Simulation summary

- vacancy-compensated Ga-doped Pca2₁ Hf0.5Zr0.5O2, Ga on 6.25% of cation sites and vacancies on 1.56% of O sites, (001) epitaxial film, 0% biaxial strain, alloy modeled by one Hf15Zr15Ga2O63 SQS: r2SCAN+rVV10 effective coordination number of Ga 5.0, mean bond length at Ga sites 1.965 Å, effective coordination number of Hf 6.7, mean bond length at Hf sites 2.128 Å, effective coordination number of Zr 6.5, mean bond length at Zr sites 2.136 Å